HSE run on Ti2Mg (space group C2/m) (remark: doubtful: the average over energy may be far from the value at the Fermi level itself, and can even change the other way) finished: DOS within ~0.4 eV of E_F = 0.457 states/eV per atom
DFT-LDA run on Ga2 N1 P1 (space group Cm, monoclinic) finished: DOS within ~0.4 eV of E_F = 0.075 states/eV per atom
GGA-PBEsol run on Y6Zn3AlGa2 (space group Immm), +2.4% uniaxial strain along [001] finished: DOS within ~0.4 eV of E_F = 0.648 states/eV per atom, strain energy = 4.211 meV per atom, axial stress under uniaxial loading (tensile positive) = 2.578 GPa
mBEEF run on Nb1 Ru1 V1 (space group Cm, monoclinic) finished: DOS within ~0.4 eV of E_F = 0.822 states/eV per atom
HSE run on Ge2 Rh2 Sc1 (space group I4/mmm, tetragonal) finished: DOS within ~0.4 eV of E_F = 0.339 states/eV per atom
HSE run on Cu1 Mn1 (space group P4/mmm, tetragonal), on the lattice of MnPd finished: DOS within ~0.4 eV of E_F = 0.365 states/eV per atom, highest zone-center phonon frequency of the computed cell = 192.6 cm⁻¹, maximum local spin moment = 4.550 Bohr magnetons
HSE06+D3(BJ) run on Se2 Sn1 Te2 Zr1 (space group Pm, monoclinic) finished: DOS within ~0.4 eV of E_F = 0.198 states/eV per atom
vdW-DF-cx run on VCuAl (space group P4/nmm) finished: DOS within ~0.4 eV of E_F = 0.576 states/eV per atom